First-principles data

The (Sc_Hf + H_i) complex in monoclinic HfO2 (P2_1/c) (charge -1, spin 1/2, about C1 symmetry, nucleus: O with 4 Hf at 2.11 to 2.28 Å, 2.19 Å from the atom with the most spin) was studied in hybrid DFT (HSE06) (remark: this charge is never the stable one), where its ¹⁷O A-tensor eigenvalue of smallest magnitude equals -1.54 MHz, its intermediate-magnitude principal value of the ¹⁷O hyperfine tensor equals -2.18 MHz, its ¹⁷O A-tensor eigenvalue of largest magnitude equals -24.7 MHz and its core-polarization contribution to the ¹⁷O isotropic hyperfine coupling constant equals 5.07 MHz.